First-principles data

## Cu₃AgAl₄O₈ (copper silver aluminum oxide) in R3̄m
LDA results
electron effective mass: 0.63 m_e

## Pb₃S₂Se(100) in P2₁/m, 14.6-Å-thick slab
GGA-PBEsol results
calculated smallest direct gap: 0.563 eV

## CaMg3 in P63/mmc, (0001) surface, 10.6 Å film
HSE06 results
remark: doubtful: it includes the strain energy of another functional's geometry
surface energy: 0.59 J/m2

## CaSrCd₂ intermetallic in R3m
HSE06 results
volume: 36.6 Å³/atom